First-principles data

Formula, Space group, System, Theory, Result
tetragonal ZnTi4N5, "I4/m, tetragonal", -, r2SCAN, "ω_log 31.7 meV; clean-limit London penetration depth (r2SCAN) 51 nm; ξ_0 (clean limit, r2SCAN) 92 nm; superconducting gap variation over the Fermi surface (r2SCAN) 80 %; electron–phonon coupling constant times mean square phonon energy in r2SCAN 979 meV²"
tetragonal Ru4ZnSi3, "P4/nbm, tetragonal", spin-orbit: if heavy, r2SCAN, "ω_log 22.2 meV; λ_ep⟨(ħω)²⟩ in r²SCAN, including any correction for spin–orbit coupling 161 meV²"
monoclinic Tc9Ni, "P2_1/m, monoclinic", -, PBEsol, ω_log 20.2 meV; clean-limit London penetration depth 47 nm; coherence length ξ of the defect-free superconductor 76 nm; spread of SC gap Δ(k) over the FS 44 %; product λ⟨ω²⟩ of EPC constant and mean square phonon frequency 302 meV²
tetragonal Li3Nb7Pd2, "P4/mmm, tetragonal", -, PBEsol, ω_log 14.7 meV; clean-limit London penetration depth 56 nm; coherence length ξ of the defect-free superconductor 107 nm; spread of SC gap Δ(k) over the FS 67 %; product λ⟨ω²⟩ of EPC constant and mean square phonon frequency 226 meV²
tetragonal LiInGa2, "P4/mmm, tetragonal", -, PBEsol, ω_log 10.0 meV; clean-limit London penetration depth 28 nm; coherence length ξ of the defect-free superconductor 219 nm; spread of SC gap Δ(k) over the FS 33 %; product λ⟨ω²⟩ of EPC constant and mean square phonon frequency 150 meV²
rhombohedral Ni2Al3Si, "R3m, rhombohedral", spin-orbit: if heavy, r2SCAN, "ω_log 24.4 meV; London magnetic penetration depth of the defect-free crystal (r2SCAN plus any SOC correction) 32 nm; clean-limit coherence length (r2SCAN, with any SOC correction) 4236 nm; λ_ep⟨(ħω)²⟩ in r²SCAN, including any correction for spin–orbit coupling 319 meV²"
CoBe2, P-62m, spin-orbit: if heavy, r2SCAN, "ω_log 23.0 meV; λ_ep⟨(ħω)²⟩ in r²SCAN, including any correction for spin–orbit coupling 376 meV²"
orthorhombic Ti3MoC4, "Cmmm, orthorhombic", spin-orbit: if heavy, r2SCAN, "ω_log 29.8 meV; London magnetic penetration depth of the defect-free crystal (r2SCAN plus any SOC correction) 55 nm; clean-limit coherence length (r2SCAN, with any SOC correction) 40 nm; relative spread of the superconducting gap over the Fermi surface (r2SCAN, with any SOC correction) 79 %; λ_ep⟨(ħω)²⟩ in r²SCAN, including any correction for spin–orbit coupling 1426 meV²"
hexagonal CaB2, "P6/mmm, hexagonal", -, PBEsol, ω_log 43.0 meV; clean-limit London penetration depth 57 nm; coherence length ξ of the defect-free superconductor 24 nm; spread of SC gap Δ(k) over the FS 230 %; product λ⟨ω²⟩ of EPC constant and mean square phonon frequency 1839 meV²
orthorhombic Th3PaC4, "Cmmm, orthorhombic", -, PBEsol, ω_log 23.5 meV; clean-limit London penetration depth 62 nm; coherence length ξ of the defect-free superconductor 18 nm; spread of SC gap Δ(k) over the FS 16 %; product λ⟨ω²⟩ of EPC constant and mean square phonon frequency 825 meV²
B1 NbC, -, spin-orbit: if heavy, r2SCAN, "ω_log 24.8 meV; London magnetic penetration depth of the defect-free crystal (r2SCAN plus any SOC correction) 36 nm; clean-limit coherence length (r2SCAN, with any SOC correction) 33 nm; relative spread of the superconducting gap over the Fermi surface (r2SCAN, with any SOC correction) 28 %; λ_ep⟨(ħω)²⟩ in r²SCAN, including any correction for spin–orbit coupling 1353 meV²"
trigonal ZrNbC2, "P-3m1, trigonal", -, PBEsol, ω_log 28.6 meV; clean-limit London penetration depth 62 nm; coherence length ξ of the defect-free superconductor 94 nm; spread of SC gap Δ(k) over the FS 75 %; product λ⟨ω²⟩ of EPC constant and mean square phonon frequency 1037 meV²
cubic MgCu3H, "Pm-3m, cubic", -, PBEsol, ω_log 32.7 meV; clean-limit London penetration depth 35 nm; coherence length ξ of the defect-free superconductor 50 nm; spread of SC gap Δ(k) over the FS 146 %; product λ⟨ω²⟩ of EPC constant and mean square phonon frequency 1483 meV²
MoRu3B8, Pmm2, spin-orbit: if heavy, r2SCAN, "ω_log 34.2 meV; λ_ep⟨(ħω)²⟩ in r²SCAN, including any correction for spin–orbit coupling 636 meV²"
hexagonal ScZrTc4, "P6_3mc, hexagonal", -, PBEsol, ω_log 16.2 meV; clean-limit London penetration depth 74 nm; coherence length ξ of the defect-free superconductor 16 nm; spread of SC gap Δ(k) over the FS 28 %; product λ⟨ω²⟩ of EPC constant and mean square phonon frequency 348 meV²
monoclinic Ti3Pt3GaGeSi, "Cm, monoclinic", -, r2SCAN, ω_log 19.5 meV; electron–phonon coupling constant times mean square phonon energy in r2SCAN 184 meV²
rhombohedral Zr7N6H2, "R-3m, rhombohedral", -, PBEsol, ω_log 32.3 meV; clean-limit London penetration depth 42 nm; coherence length ξ of the defect-free superconductor 197 nm; spread of SC gap Δ(k) over the FS 43 %; product λ⟨ω²⟩ of EPC constant and mean square phonon frequency 1076 meV²
rock-salt ScSe, Fm-3m, -, PBEsol, ω_log 12.2 meV; clean-limit London penetration depth 45 nm; coherence length ξ of the defect-free superconductor 59 nm; spread of SC gap Δ(k) over the FS 66 %; product λ⟨ω²⟩ of EPC constant and mean square phonon frequency 211 meV²
hexagonal Mg3B5C, "P-6m2, hexagonal", -, PBEsol, ω_log 64.8 meV; clean-limit London penetration depth 39 nm; coherence length ξ of the defect-free superconductor 293 nm; spread of SC gap Δ(k) over the FS 245 %; product λ⟨ω²⟩ of EPC constant and mean square phonon frequency 2484 meV²
V3CoBe3B2, P-62m, -, PBEsol, ω_log 31.7 meV; clean-limit London penetration depth 82 nm; coherence length ξ of the defect-free superconductor 57 nm; spread of SC gap Δ(k) over the FS 76 %; product λ⟨ω²⟩ of EPC constant and mean square phonon frequency 784 meV²
Pd4Cu3H3, I4mm, spin-orbit: if heavy, r2SCAN, "ω_log 33.8 meV; λ_ep⟨(ħω)²⟩ in r²SCAN, including any correction for spin–orbit coupling 871 meV²"
tetragonal ScB2C2, "P4/mbm, tetragonal", spin-orbit: if heavy, r2SCAN, "ω_log 34.3 meV; London magnetic penetration depth of the defect-free crystal (r2SCAN plus any SOC correction) 49 nm; clean-limit coherence length (r2SCAN, with any SOC correction) 543 nm; relative spread of the superconducting gap over the Fermi surface (r2SCAN, with any SOC correction) 47 %; λ_ep⟨(ħω)²⟩ in r²SCAN, including any correction for spin–orbit coupling 1013 meV²"
trigonal Ti2NbC3, "P-3m1, trigonal", -, r2SCAN, "ω_log 39.1 meV; clean-limit London penetration depth (r2SCAN) 47 nm; ξ_0 (clean limit, r2SCAN) 209 nm; superconducting gap variation over the Fermi surface (r2SCAN) 35 %; electron–phonon coupling constant times mean square phonon energy in r2SCAN 1260 meV²"
ScMoC2, P63/mmc, -, PBEsol, ω_log 25.8 meV; clean-limit London penetration depth 75 nm; coherence length ξ of the defect-free superconductor 3 nm; spread of SC gap Δ(k) over the FS 27 %; product λ⟨ω²⟩ of EPC constant and mean square phonon frequency 2613 meV²
hexagonal LiScTiB6, "P6mm, hexagonal", -, r2SCAN, "ω_log 50.5 meV; clean-limit London penetration depth (r2SCAN) 57 nm; ξ_0 (clean limit, r2SCAN) 110 nm; superconducting gap variation over the Fermi surface (r2SCAN) 269 %; electron–phonon coupling constant times mean square phonon energy in r2SCAN 1874 meV²"
fluorite-type NiSi2, -, spin-orbit: if heavy, r2SCAN, "ω_log 20.2 meV; λ_ep⟨(ħω)²⟩ in r²SCAN, including any correction for spin–orbit coupling 209 meV²"
trigonal Tc3N, "P-3m1, trigonal", spin-orbit: if heavy, r2SCAN, "ω_log 24.1 meV; London magnetic penetration depth of the defect-free crystal (r2SCAN plus any SOC correction) 53 nm; clean-limit coherence length (r2SCAN, with any SOC correction) 52 nm; relative spread of the superconducting gap over the Fermi surface (r2SCAN, with any SOC correction) 45 %; λ_ep⟨(ħω)²⟩ in r²SCAN, including any correction for spin–orbit coupling 642 meV²"
tetragonal Li3PtGe3, "P-4m2, tetragonal", -, PBEsol, ω_log 13.1 meV; product λ⟨ω²⟩ of EPC constant and mean square phonon frequency 153 meV²
hexagonal NaLi2C12, "P6/mmm, hexagonal", spin-orbit: if heavy, r2SCAN, "ω_log 102.9 meV; London magnetic penetration depth of the defect-free crystal (r2SCAN plus any SOC correction) 37 nm; clean-limit coherence length (r2SCAN, with any SOC correction) 1166 nm; relative spread of the superconducting gap over the Fermi surface (r2SCAN, with any SOC correction) 12 %; λ_ep⟨(ħω)²⟩ in r²SCAN, including any correction for spin–orbit coupling 6736 meV²"
orthorhombic Ti4ZnB6, "Cmmm, orthorhombic", -, r2SCAN, ω_log 46.7 meV; electron–phonon coupling constant times mean square phonon energy in r2SCAN 716 meV²
hexagonal Li2ScTiB6, "P-6m2, hexagonal", -, r2SCAN, "ω_log 50.9 meV; clean-limit London penetration depth (r2SCAN) 65 nm; ξ_0 (clean limit, r2SCAN) 183 nm; superconducting gap variation over the Fermi surface (r2SCAN) 424 %; electron–phonon coupling constant times mean square phonon energy in r2SCAN 1805 meV²"
CuBe4, I4/m, spin-orbit: if heavy, r2SCAN, "ω_log 37.9 meV; London magnetic penetration depth of the defect-free crystal (r2SCAN plus any SOC correction) 32 nm; clean-limit coherence length (r2SCAN, with any SOC correction) 767 nm; relative spread of the superconducting gap over the Fermi surface (r2SCAN, with any SOC correction) 54 %; λ_ep⟨(ħω)²⟩ in r²SCAN, including any correction for spin–orbit coupling 1050 meV²"